formula & symmetry & system & theory & mean outward relaxation of the nearest neighbours around the defect [Å] & largest host-atom relaxation distance [Å] \\
\hline
La3Te2S & No. 164 & neutral Vac_La center (next to 6 Te), 24-atom cell & r²SCAN & -0.054 & 0.054 \\
ordered Ge0.6Si0.4 & No. 44 & neutral Vac_Ge center (site 3 of 6), 30-atom cell & r²SCAN & -0.207 & 0.292 \\